First-principles data

Formula, Symmetry, Case, Theory, Remark, Result
N on O's site in amorphous In-Ga oxide (In:Ga = 1:1), -, "at an O site originally bonded to Ga at 1.85 Å, Ga at 1.88 Å, Ga at 2.04 Å, Fermi level at the conduction band minimum, against ½N2 and ½O2", DFT-r2SCAN, "a learned potential made the glass; not checked against measurements, and a related check on crystals missed; one site in one model", formation energy (charge +1) 4.59 eV; formation energy (charge -1) 3.93 eV
wurtzite AlN doped with 4.17% Y on the cation sites, -, "stress-free, one quasi-random Al46Y2N48 cell", DFT-HSE06, -, static permittivity perpendicular to c (at fixed strain) 8.06; static permittivity along c (at fixed strain) 9.62
SiO2/Si(001) (model 2), -, Si atom (bonded to 1 H at 1.48 Å and 4 O at 1.69 to 1.81 Å; bonded to the added H; 2.6 Å into the amorphous SiO2 from the interface) at interstitial H (charge -1; 3.8 Å into the amorphous SiO2 from the interface) in a stack, HSE06 ΔSCF, atoms' shifts narrowly missed their lab check; one small model of the interface; the frozen core made Si's shifts 12% too large in test molecules; includes this model's interface dipole, core-level Si 2p binding-energy shift (relative to the mean line inside the Si without the defect) 2.27 eV
N2H4(ad) → 2 NH2(ad) on Ir(111) (NH precoverage: 7.8 nm⁻²), -, 1.03 nm² cell, optB88-vdW//rev-vdW-DF2, "the same calculation in rev-vdW-DF2 missed its lab check on clean surfaces' barriers; the barrier may be too high, as the path starts above the reactants' lowest state; the layer rearranges into a higher form than its reference, and a lower one may exist", "reverse activation barrier from the separately adsorbed products 1.39 eV; energy of the transition state less that on the clean surface, both relative to the gas 1.29 eV"
the gas-phase dissociative electron attachment e⁻ + THF → C4H7O (SMILES [CH]1CCCO1) + H⁻, -, parent molecule: tetrahydrofuran, ωB97M-V//ωB97X-D3(BJ), not checked against measurements, thermochemical threshold energy at 0 K 3.15 eV
"H-transfer step from adsorbed CCOH to the Ru(10-11) surface, CCOH* → CCO* + H*", -, -, rev-vdW-DF2, this method missed its lab check, activation barrier from the adsorbed reactant 1.03 eV
"aqueous conversion of [Cu(C3H6NO3)(H2O)4]⁺ (octahedral, doublet, ligand bound by 1 amine N and 1 carboxyl O, protonated at alcohol O) to [Cu(C3H6NO3)(H2O)3]⁺ (square pyramidal, doublet, ligand bound by 1 amine N and 1 carboxyl O, protonated at alcohol O)", -, "balanced by liquid water; ligand, in any protonation state: L-serinate", PBE0-D3(BJ)/SMD//B3LYP-D4 with no outer waters, not checked against measurements, standard Gibbs energy change at 25 °C -2.6 kJ/mol
nitrogen incorporated in place of oxygen in an amorphous InGaZnO4 network quenched at 3 kelvin per picosecond, -, "at an O site originally bonded to Ga at 1.87 Å, Zn at 2.06 Å, In at 2.12 Å", HISS, "a learned potential made the glass; not checked against measurements, and a related check on crystals missed; a single hole may be bound too weakly; one site in one model", effective correlation energy U 0.00 eV
surface step AlH(acac)* → AlH* + acac* on the Mo(110) surface, -, acac: acetylacetonate, r²SCAN+rVV10//rev-vdW-DF2, the same calculation in rev-vdW-DF2 missed its lab check; DFT didn't follow the whole path, activation barrier from the adsorbed reactant 0.90 eV
ferroelectric lithium metaniobate, R3c, "chromium interstitial (Cr_i), in the growth that favours it most, with chemical potentials relative to the elements of -0.8 eV for Cr", r²SCAN with HSE06 band edges, a lower state may be missing; an unsure finite-size correction; the guest may have taken a host atom's site; not checked against measurements, formation energy with Fermi level at valence band top (charge +6) -15.05 eV; formation energy with Fermi level at valence band top (charge +5) -13.75 eV; formation energy with Fermi level at valence band top (charge +4) -12.32 eV
the gas-phase reaction Rh(CO)3(NO) → Rh(CO)3 + NO, -, -, PBE0-D3(BJ), -, Rh-N distance to the leaving ligand in the reactant 1.781 Å; total Wiberg-Mayer bond order to the leaving ligand 1.11; relaxed force constant of the bond that breaks 443 N/m; Bader charge on the leaving ligand in the reactant -0.26 e; electronic dissociation energy to unrelaxed fragments 254 kJ/mol
amorphous Al2O3 surface bearing 7.2 OH groups per nm², -, "reaction Mo(CO)6 → Mo(CO)5* + CO at a full inhibitor layer of butanoic acid (bound by nPrCOOH + OH* → C4H7O2* + H2O; 4.5 per nm²), less one molecule per cell,, 1.11 nm² cell", r²SCAN+rVV10, an unconfirmed saddle; one patch of a glass that a learned potential made; the reference layer relaxed to a lower form; the slab has a lower form, reacting Mo-O distance at the transition state 2.95 Å; reacting Mo-C distance at the transition state 2.67 Å
HfI2 + I⁻ channel of DEA to gaseous HfI3, -, -, PBE0-D3(BJ)//ωB97X-D3(BJ), not checked against measurements, thermochemical threshold energy at 0 K 0.81 eV
H transfer from adsorbed HCHO to the Ni/Si-terminated NiSi(010) surface (unit cell with b < a < c) to give HCO* and H*, -, -, rev-vdW-DF2, -, C-H distance in the transition state (breaking bond) 1.75 Å; magnitude of the transition state's imaginary frequency (rigid slab) 849 cm-1; net Bader charge on the adsorbate in the transition state -1.52 e; zero-point correction to the forward barrier -0.15 eV
C2H2* → CHC* + H* on Al/Ir-terminated IrAl(110), -, -, RPBE//rev-vdW-DF2, -, activation barrier from the adsorbed reactant 1.69 eV; energy of the transition state relative to the gas-phase reactant -0.38 eV
the gas-phase reaction Ir(Me-amd)(cod) + NH3 → Ir(NH2)(cod) + HMe-amd, -, "Me-amd: N,N'-dimethylacetamidinato, cod: 1,5-cyclooctadiene", ωB97M(2)//PBE0-D3(BJ), not checked against measurements; the saddle lies below the separated products; the reactants first form a complex; the barrier from the reactants' complex may be much higher, "activation enthalpy at 298 K (one step, from separated reactants) -7.9 kJ/mol"